Computed values

At the MACE-MPA-0 (machine-learned potential) level, AuAlO2 in R-3m shows a volume of 11.3 A^3/atom.

At the GGA-PBEsol level, an ultrathin sheet of Al₂CaS₄ shows an in-plane ⟨Y2D⟩ of 95.47 N/m.

According to PBE+D3(BJ), ordered GaTe₀.₅Se₀.₅ in P6̄m2, No. 187 has a volume of 27.3 A^3/atom.

At the SevenNet-l3i5+D3(BJ) (machine-learned potential) level, AlGa₂LuS₆ in R3, No. 146 (remark: without LO-TO splitting) shows a highest optical phonon frequency at Γ of 376 cm-1.

According to GGA-PBEsol, Al₃As₂Sb in P3m1, No. 156 (on the lattice of Ga3As2Sb) has a harmonic mean of the directional hole effective masses of 0.231 mₑ, a Voigt–Reuss–Hill shear modulus of 34.98 GPa, a modulus of elasticity (Hill average) of 89.62 GPa, an elastic constant C11 of 120.8 GPa and an elastic constant C12 of 43.91 GPa.

At the LDA level, AlBNP in P6̄m2, No. 187 (-1.6% biaxial strain in the (0001) plane) shows a computed smallest valence-to-conduction band gap at the same k-point of 0.887 eV.

At the r²SCAN level, PdTiZr₂Si₄ in Pm, No. 6 shows a DOS within ~0.2 eV of EF of 0.488 states/eV per atom.

According to PBE0@PBE, a sheet of GeSb2Te4 (remark: doubtful) has an electron affinity (EA) of 4.48 eV.

According to rigid-ion Morse (force field), ordered Sn₀.₂₅Ge₀.₇₅O₂ in Pmmm, No. 47 (-3% biaxial strain in the (001) plane) has a volume of 9.6 A^3/atom.

At the GGA-PBEsol level, VAlC₂ in P3m1, No. 156 (+1% biaxial strain in the (0001) plane) shows a unit-cell parameter a of 3.431 Å, a unit-cell parameter c of 8.319 Å, a calculated density of 3.991 g/cm^3, an average distance from each atom to its closest neighbor of 1.988 Å, a shortest V–neighbor distance in the first coordination shell of 1.973 Å and a longest V–neighbour distance in the first coordination sphere of 2.032 Å.

According to HSE, ScInO₃ in P6₃/mmc, No. 194 has a computed Eg of 3.94 eV.

According to PBE+D3(BJ), GaS in P6₃mc, No. 186 has a softest optical mode frequency at q = 0 (negative if unstable) of 15.51 cm-1, a mean clamped-ion dielectric constant of 6.537 and a zero-frequency electronic refractive index (directional average) of 2.557. As measured, GaS (P63/mmc) has a refractive index of 2.715 (at 633 nm). As measured, GaS (hexagonal, P63/mmc) has an electronic permittivity of 5.3 (along c).